DFT results

According to PBEsol, Si: the Si(001) surface with 3 N and 2 O added, structure 16db6d has an energy relative to the starting structure of -0.32 eV.